formula  space group  case  theory  remark  result  experimental value
Ga2 In2 N3 Sb1  Amm2  -  hybrid DFT (HSE06)  -  calculated bandgap 0.00 eV  -
Ge2 La2 Se1  R-3m  -  PET-OMat-S (machine-learned potential)  without LO-TO splitting  maximum zone-center phonon frequency (no LO-TO splitting) 199 1/cm  -
Rh5 W3  Amm2  at p = 1.5 GPa  PET-OMat-S (machine-learned potential)  -  average volume per atom 14.6 Å3/atom  -
3R-MoSe2  R3m  -1.6% uniaxial strain along [0001]  HSE06+D3(BJ)  -  calculated minimum direct band gap 1.895 eV  unstrained MoSe2 (P63/mmc): smallest direct gap = 1.57 eV (300 K, A exciton transition energy, exciton binding not added)
1T-MoTe2  -  cell parameters taken from VTe2  rVV10  -  lowest optical-branch frequency at the BZ center (negative for an imaginary mode) 110.5 1/cm  -
Cs2 I4 Te1  I4/mmm  -  hybrid DFT (HSE06)  -  calculated bandgap 2.46 eV  -
C2 O4 Si1  C2/c  -  r2SCAN+rVV10  -  lowest optical-branch frequency at the BZ center (negative for an imaginary mode) -77.30 1/cm  -
Ag1 Au1 Ba1 S2  Cmme  -  PET-OMAD-S (machine-learned potential)  -  enthalpy of formation -0.89 eV/atom  -